1. low-density amorphous InGaZnO4 (5.24 g/cm³), H atom (neighbours Zn at 1.57 Å (which has 2 O), In at 2.08 Å (4 O); nearest O at 2.75 and 2.81 Å) at an O vacancy holding one H (charge 0; as H on metal; the missing O was bonded to 1 In and 2 Zn; nearest metals Zn at 1.8 Å, In at 1.9 Å, Zn at 2.1 Å, Zn at 2.5 Å and Zn at 3.2 Å): r2SCAN meta-GGA (remark: a learned potential made the glass; this form is never the stable one in HSE06) net s spin on the atom (in its PAW sphere) 0.001 electrons